compound & space group & method & result \\
\hline
hexagonal Sn3AuNa2 & No. 194 & r²SCAN & C11 85.8 GPa; C12 40.9 GPa; C13 17.8 GPa; C33 61.5 GPa; C44 14.9 GPa \\
trigonal AuAgLa2Ge2 & No. 156 & r²SCAN & C11 162 GPa; C12 63.8 GPa; C13 53.0 GPa; C33 92.4 GPa; C44 42.7 GPa; C14 -0.4 GPa \\
monoclinic MoLa2N4 & No. 14 & r²SCAN & C44 53.0 GPa; C55 40.5 GPa; C66 58.7 GPa; C15 -6.4 GPa; C25 0.2 GPa; C35 11.5 GPa \\
orthorhombic Bi4CuNi2 & No. 63 & r²SCAN+rVV10 & C11 118 GPa; C12 35.6 GPa; C13 20.1 GPa; C22 160 GPa; C23 20.9 GPa; C33 51.4 GPa \\
orthorhombic Ni2Sc2Y & No. 36 & r²SCAN & C11 91.6 GPa; C12 81.5 GPa; C13 73.3 GPa; C22 121 GPa; C23 62.1 GPa; C33 103 GPa \\
orthorhombic PtIrMoTa & No. 47 & r²SCAN & C44 194 GPa; C55 204 GPa; C66 249 GPa \\
monoclinic Sn2PdTi8 & No. 12 & r²SCAN & C11 190 GPa; C12 85.2 GPa; C13 66.4 GPa; C22 206 GPa; C23 94.8 GPa; C33 168 GPa \\
orthorhombic CuYCaTe3 & No. 63 & r²SCAN+rVV10 & C44 0.4 GPa; C55 24.5 GPa; C66 30.2 GPa \\